First-principles data

Calculations on hexavanadium tridecaoxide in Fmmm with r2SCAN yield a color coordinate difference a* − b* of 19.5.
In the lab, BaCa2Si3O9 (P-1) shows a density of 3.73 g/cm³ (walstromite, synthetic, X-ray cell). Calculations on BaCa2Si3O9 in P-1 with r2SCAN yield a calculated density of 3.71 g/cc, an energy above the lowest-energy combination of other phases of -8 meV per atom and an energy of cohesion of 6.33 eV per atom.
With r2SCAN, we obtain for Pr$_{6}$Ga$_{11}$NbO$_{28}$ in C2 a volume per atom of 12.9 Å3/atom.
Calculations on Tb$_{4}$Se$_{5}$ in I4/m with r2SCAN yield a r2SCAN superconducting coherence length in the clean limit of 6078 nm, a λ$_{L}$ (clean limit, r2SCAN) of 59 nm, a twice the first moment of the Eliashberg function α²F(ω) in r2SCAN of 80 meV² and a r2SCAN logarithmically averaged phonon energy ħω_log of 12.7 meV.
With derived from AMSET without the carriers' screening of phonons (r²SCAN's bands fitted to HSE06's, with spin-orbit coupling), and from the phonons' Boltzmann equation (r²SCAN), we obtain for ilmenite-type CuVO3 in R-3 a figure of merit zT at 900 K and optimal electron doping, with κ$_{l}$ scaled from its 300 K value of 0.786.
With Meep, on r²SCAN+rVV10 with the gap of HSE06, we obtain for Ga4Sb3As in I-42m a dense-line contrast of the mask of 91.6 % and a mask-induced best-focus difference between two pitches of 12.9 nm.
Calculations on LiMg3Ga3 in Cmcm with r2SCAN yield a volume per atom of 19.1 Å3/atom.
Calculations on Sr2PdHg in Fm-3m with r²SCAN+rVV10 yield a heat of formation of -0.51 eV per atom.
Calculations on bismuth scandate in R3c with r2SCAN yield a r2SCAN-BTE κ$_{l}$ ∥ a at 300 K of 3.35 W m⁻¹ K⁻¹, a lattice thermal conductivity along the b axis at 300 K (BTE, r2SCAN) of 3.35 W m⁻¹ K⁻¹, a κ$_{L}$,c(300 K) from DFT (r2SCAN) + phonon BTE of 3.48 W m⁻¹ K⁻¹, a Λ at κ$_{cum}$/κ$_{L}$ = 0.5 (r2SCAN phonon BTE, 300 K) of 37.3 nm, a Tr(κ$_{L}$)/3 of the isotopically pure material at 300 K (BTE, r2SCAN functional) of 3.39 W m⁻¹ K⁻¹ and a τ$_{4ph}$⁻¹/τ$_{tot}$⁻¹ for heat-carrying modes (r2SCAN-BTE, T = 300 K) of 17.4 %.
Calculations on TiSn9O20 in C2/m with r2SCAN yield a r2SCAN-BTE κ$_{l}$ ∥ a at 300 K of 26.13 W m⁻¹ K⁻¹, a lattice thermal conductivity along the b axis at 300 K (BTE, r2SCAN) of 23.40 W m⁻¹ K⁻¹, a κ$_{L}$,c(300 K) from DFT (r2SCAN) + phonon BTE of 21.70 W m⁻¹ K⁻¹, a Λ at κ$_{cum}$/κ$_{L}$ = 0.5 (r2SCAN phonon BTE, 300 K) of 73.7 nm, a Tr(κ$_{L}$)/3 of the isotopically pure material at 300 K (BTE, r2SCAN functional) of 24.54 W m⁻¹ K⁻¹ and a τ$_{4ph}$⁻¹/τ$_{tot}$⁻¹ for heat-carrying modes (r2SCAN-BTE, T = 300 K) of 4.0 %.
With TASK, we obtain for delafossite silver gallium oxide in R$\bar{3}$m a calculated offset of the lowest direct gap above the band gap from the TASK meta-GGA of 1.22 eV.
With r²SCAN+rVV10, we obtain for ZrSnO$_{3}$ in R$\bar{3}$ a calculated density of 4.97 g/cc, an energy above the lowest-energy combination of other phases of 165 meV per atom and an energy of cohesion of 6.30 eV per atom.
Calculations on Zr$_{4}$RhSi in Cmmm (spin-orbit: if heavy) with r2SCAN yield a 300 K resistivity of 8-nm-wide square nanowires from r2SCAN, corrected for spin-orbit interaction where applicable of 110.9 μΩ·cm.
With Boltzmann equation in PET-MAD, on a structure that the potential relaxed and DFT didn't, we obtain for HgGa$_{4}$Sb$_{4}$Te in R3m (temperature: 300) a MLIP-BTE ⟨κ$_{lat}$⟩ at 300 K of 4.24 W m⁻¹ K⁻¹, a maximum directional lattice thermal conductivity κ$_{lat}$ at T = 300 K (BTE with MLIP force constants) of 5.36 W m⁻¹ K⁻¹, a LTC in the most thermally resistive direction at 300 K from the phonon Boltzmann equation with MLIP force constants of 2.01 W m⁻¹ K⁻¹, an anisotropy factor κ$_{lat}$(max)/κ$_{lat}$(min) at T = 300 K from the BTE with MLIP force constants of 2.66, an average lattice thermal conductivity without isotope scattering at 300 K from the Boltzmann transport equation with a machine-learned interatomic potential of 4.30 W m⁻¹ K⁻¹ and an avg. phonon linewidth/frequency (300 K, BTE, ML potential) of 1.57 %.
Calculations on the (010) HgZn$_{2}$Te$_{3}$ surface in Cc with r²SCAN+rVV10 yield a γ$_{surf}$ of 0.35 J m⁻².
With Boltzmann equation in r²SCAN+U, we obtain for Fe2Al2Sb2O9 in Pbam a fraction of the lattice thermal conductivity from wave-like tunneling at 300 K in r2SCAN with a Hubbard U correction of 4.82 % and a r2SCAN+U average phonon linewidth-to-frequency ratio at 300 K of 1.4 %.